Simulation summary

the reaction cyclo[CH(SiH3)CHCHCHCH]* → cyclo[CH(SiH2)CHCHCHCH]* + H* on Si-terminated Mo5Si3(110)
functional: harmonic transition-state theory on r2SCAN+rVV10//rev-vdW-DF2
remark: the same calculation in rev-vdW-DF2 missed its lab check on barriers; it probably has a faster way to split; no saddle was found on the path
log10 of the rate constant of the forward reaction in s⁻¹ at 200 °C: 11.0
log10 of the rate constant of the forward reaction in s⁻¹ at 300 °C: 11.5
log10 of the rate constant of the forward reaction in s⁻¹ at 400 °C: 11.8
log10 of the reverse rate constant in s⁻¹ at 300 °C, per site at unit coverages: 3.9
log10 γ at 300 °C, γ = reaction probability per gas-surface collision: 0.0

one P atom on free-standing h-BN monolayer with a four-atom pore (one N plus its three neighbours removed) lined by 6 substitutional O, at its landing site
functional: r2SCAN+rVV10
out-of-plane distance from the sheet's midplane: 2.39 angstrom
AIM atomic charge q(P): 0.02 e
magnetic moment of P inside the projector-augmented-wave sphere: 1.23 Bohr magnetons
distance d(P–O) from the guest P to the sheet's closest O: 3.48 angstrom
distance d(P–B) from the guest P to the sheet's closest B: 3.75 angstrom
maximum atomic displacement Δr$_{max}$ within the membrane: 0.04 angstrom